With r²SCAN with a full core hole, we obtain for an O atom (of a hydroxyl; neighbours Zn at 1.94 Å (which has 4 O), In at 2.14 Å (6 O), Zn at 2.14 Å (5 O); H at 0.986 Å; 0.99 Å from the defect) at interstitial H (charge +1; as a hydroxyl; nearest metals In at 2.4 Å, Zn at 2.5 Å, Zn at 2.6 Å, In at 2.6 Å and Ga at 2.7 Å) in a-InGaZnO$_4$ (remark: such values missed their lab check; a learned potential made the glass) an O K-edge absorption onset shift relative to the same atom without the defect of 2.49 eV and a shift in the center of gravity of the O K-edge absorption relative to the same atom without the defect of 1.06 eV.